DFT results

[detailed balance with unit sticking on rev-vdW-DF2] CH3I adsorbed on Si-terminated ZrSi2(021) (c < a < b) (remark: this method missed its lab check on binding energies): base-10 logarithm of the desorption rate constant in s⁻¹ at 200 °C = 8.0, base-10 logarithm of the desorption rate constant in s⁻¹ at 300 °C = 9.2, base-10 logarithm of the desorption rate constant in s⁻¹ at 400 °C = 10.0